Simulation summary

layered hexagonal (held flat) Al0.67Sc0.33N with Ga on 8.33% of the cation sites, stress-free, one quasi-random Al28Sc16Ga4N48 cell; r2SCAN+rVV10 (remark: not checked against measurements); ΔE vs. wurtzite (B4) 94.4 meV per formula unit
atomic Cl adsorbed on fluorinated bixbyite In2O3(111), with 10.1 F per nm², coverage 0.56 per nm²; ωB97M-V//r2SCAN+rVV10 (remark: not checked against measurements; distant slab atoms move, so it may depend on the cell's size; one of several forms of this termination); E_ads (negative for stable adsorption) -0.41 eV; adsorption energy E_ads, with ½ E(Cl₂) as the adsorbate reference 0.84 eV
gaseous Ba(dmap)2, dmap: 1-dimethylamino-2-propoxo; PBE0-D3(BJ); dipole moment 4.81 D; HOMO level -5.68 eV; calculated HOMO-LUMO energy gap 4.91 eV; zero-point vibrational correction 896.6 kJ/mol; standard molar entropy S°_m(298 K) 599 J/(mol K); harmonic wavenumber of the strongest infrared band 2969 cm^-1
aqueous cleavage of the Si-Si bond of Si(SiH3)(CH3)(OH)-SiH3 (a cluster model of silicon with carbon) by HF, 3 further explicit waters, etchant at 1 mol/L, associative path; PBE0-D3(BJ)/SMD//B3LYP-D4 (remark: this method missed its lab check; the change with temperature is unreliable); log10 of the pseudo-first-order Eyring rate constant per bond in s⁻¹ at 80 °C and 1 mol/L etchant -1.8
amorphous In-Ga-Zn oxide (In:Ga:Zn = 1:3:6), O atom (bonded to 3 Zn; 2.84 Å from the defect) at an O vacancy holding two H (charge +2; as one H on metal and a hydroxyl; the missing O was bonded to 1 Ga and 3 Zn; nearest metals Ga at 1.8 Å, Zn at 2.1 Å, Zn at 2.3 Å, Zn at 2.8 Å and Zn at 3.3 Å); HSE06 on r2SCAN geometries (remark: such values missed their lab check; a learned potential made the glass; the structure isn't a minimum in HSE06); ¹⁷O C_Q 4.09 MHz
amorphous SiO₂ surface with an OH density of 4.1 nm⁻², reaction O-H* + HfCl4 → O-HfCl3* + HCl at a full inhibitor layer of butylphosphonic acid (bound by BuPO3H2 + OH* → PC4H10O3* + H2O; 3.4 per nm²), less one molecule per cell,, 1.45 nm² cell, gas at 10 Pa; transition-state theory on optB88-vdW//r2SCAN+rVV10 (remark: not checked against measurements; one patch of a glass that a learned potential made; the slab has a lower form; with estimated vibrations); log₁₀ of the net reaction rate per surface site (s⁻¹) at 150 °C, side reactions ignored -2.5; log₁₀ of the net reaction rate per surface site (s⁻¹) at 250 °C, side reactions ignored 0.5; log₁₀ of the net reaction rate per surface site (s⁻¹) at 350 °C, side reactions ignored 2.5
a-InGaZnO (In:Ga:Zn = 1:1:4), O atom (neighbours Zn at 1.94 Å (which has 5 O), Zn at 2.02 Å (4 O), In at 2.08 Å (5 O), Zn at 2.19 Å (4 O); 2.21 Å from the defect) at an O vacancy holding one H (charge -1; as H on metal; the missing O was bonded to 1 In and 3 Zn; nearest metals Ga at 1.5 Å, In at 1.8 Å, Zn at 2.5 Å, Zn at 2.6 Å and Zn at 3.3 Å); HSE06 on r2SCAN geometries (remark: such values missed their lab check; a learned potential made the glass; metals trap two of the electrons, and in HSE06 such forms are almost never as stable as charge +1); ¹⁷O C_Q 3.74 MHz; asymmetry η_Q of the quadrupole coupling tensor 0.34
Ti(cyclo[CCHCHCHCH])(N(CH3)2)3 adsorbed on Al-terminated γ-TiAl(110); r2SCAN+rVV10//rev-vdW-DF2 (remark: the same calculation in rev-vdW-DF2 missed its lab check; the slab's lower magnetic state isn't used); formation energy relative to Ti(s), CH₄(g), NH₃(g) and H₂(g) 9.71 eV
bulk InAs (F-43m) in which 1.56% of the arsenic sites are occupied by germanium (impurity density 2.8×10²⁰ cm⁻³), periodic array of neutral dopants, at the undoped r2SCAN+rVV10 lattice, site symmetry -43m; r2SCAN (remark: not checked against measurements); mean NN distance d_NN of Ge 2.584 angstrom; shift of Ge away from its nominal lattice site 0.00 angstrom; average distance from the original host atom to its nearest neighbors before substitution 2.634 angstrom
amorphous MoO₃ surface bearing 4.1 OH groups per square nanometer, a model of the native oxide on Mo metal, MoO2Cl2 adsorbed on a full inhibitor layer of 3-hexyne (bound by hexyne + H* → C6H11*; 2.7 per nm²), 1.46 nm² cell; r2SCAN+rVV10 (remark: not checked against measurements; one patch of a glass that a learned potential made); E_ads of the molecule (negative = bound) -0.73 eV
the gas-phase reaction Mo(CH2CHCH2)Cp(CO)2 → MoCp(CO)2 + CH2CHCH2; CCSD(T)//PBE0-D3(BJ) (remark: not checked against measurements; a ground state's spin is unsure; the program warned about an electronic state); 298 K enthalpy of reaction 353.6 kJ/mol
amorphous oxide of In and Ga in the atomic ratio 2:1, O atom (bonded to 2 In and 2 Ga; 3.68 Å from the defect) at an O vacancy holding two H (charge +2; as one H on metal and a hydroxyl; the missing O was bonded to 3 In and 1 Ga; nearest metals In at 2.1 Å, Ga at 2.1 Å, In at 2.4 Å, In at 2.6 Å and In at 3.3 Å); r2SCAN (remark: such values missed their lab check; a learned potential made the glass); ¹⁷O C_Q 3.32 MHz; asymmetry η_Q of the quadrupole coupling tensor 0.80